Formula	Symmetry	Functional	Result
BiSnIr	F-43m	DFT-r2SCAN	plasma frequency 5.31 eV; rms Fermi velocity 6.47 ×10⁵ m/s; resistivity times mean free path 12.5 ×10⁻¹⁶ Ω m²
TlAg6O11N	Fmm2	DFT-r2SCAN	plasma frequency 1.78 eV; rms Fermi velocity 1.91 ×10⁵ m/s; resistivity times mean free path 32.0 ×10⁻¹⁶ Ω m²; lowest plasma frequency 1.72 eV; highest plasma frequency 1.81 eV; resistivity times mean free path along best axis 30.5 ×10⁻¹⁶ Ω m²
RhRuScSi2	I-4m2	DFT-r2SCAN	plasma frequency 4.99 eV; rms Fermi velocity 6.72 ×10⁵ m/s; resistivity times mean free path 13.4 ×10⁻¹⁶ Ω m²; lowest plasma frequency 4.41 eV; highest plasma frequency 5.99 eV; resistivity times mean free path along best axis 9.54 ×10⁻¹⁶ Ω m²
Pd2InSb	P21/c	DFT-r2SCAN	plasma frequency 4.21 eV; rms Fermi velocity 7.31 ×10⁵ m/s; resistivity times mean free path 21.0 ×10⁻¹⁶ Ω m²; lowest plasma frequency 3.90 eV; highest plasma frequency 4.43 eV; resistivity times mean free path along best axis 19.1 ×10⁻¹⁶ Ω m²
Fe2Ni6Au	C2/m	DFT-r2SCAN	plasma frequency 5.59 eV; rms Fermi velocity 4.34 ×10⁵ m/s; resistivity times mean free path 10.3 ×10⁻¹⁶ Ω m²; lowest plasma frequency 5.43 eV; highest plasma frequency 5.76 eV; resistivity times mean free path along best axis 9.76 ×10⁻¹⁶ Ω m²
SrAu2GaAl	P4/nmm	DFT-r2SCAN	plasma frequency 5.06 eV; rms Fermi velocity 7.12 ×10⁵ m/s; resistivity times mean free path 14.2 ×10⁻¹⁶ Ω m²; lowest plasma frequency 3.76 eV; highest plasma frequency 5.60 eV; resistivity times mean free path along best axis 11.2 ×10⁻¹⁶ Ω m²
La4AsSe3	I4/mmm	r²SCAN+rVV10	plasma frequency 4.75 eV; rms Fermi velocity 7.21 ×10⁵ m/s; resistivity times mean free path 16.1 ×10⁻¹⁶ Ω m²; lowest plasma frequency 4.50 eV; highest plasma frequency 4.87 eV; resistivity times mean free path along best axis 15.2 ×10⁻¹⁶ Ω m²
TiCu2Au	F-43m	DFT-r2SCAN	plasma frequency 4.34 eV; rms Fermi velocity 3.56 ×10⁵ m/s; resistivity times mean free path 10.1 ×10⁻¹⁶ Ω m²